clean W(110) compared with amorphous SiO2 with an OH density of 4.1 nm⁻², initial uptake of tricarbonyl(trimethylenemethane)ruthenium after the inhibitor 3-hexyne (100 Pa; a layer with a one-molecule gap in each cell wherever it stays), at 10 Pa precursor
functional: transition-state theory on optB88-vdW//r2SCAN+rVV10 (no better than guessing on published processes)
remark: r2SCAN+rVV10 missed its lab check on sticking probabilities; first steps on ideal surfaces, not a film's selectivity; one patch of a glass that a learned potential made; the limits are for a further step that takes 1 s or no time; the reference surface relaxed to a lower form; the slab has a lower form; this approach missed its lab check on selectivity; uptake on W(110) is rough
lower limit of log10 r_uptake(W(110)) − log10 r_uptake(SiO2) at 250 °C: -0.8
lower limit of log10 r_uptake(W(110)) − log10 r_uptake(SiO2) at 350 °C: -0.9
upper limit of log10 of the uptake rate on W(110) over that on SiO2 at 250 °C: 1.4
upper limit of log10 of the uptake rate on W(110) over that on SiO2 at 350 °C: 3.0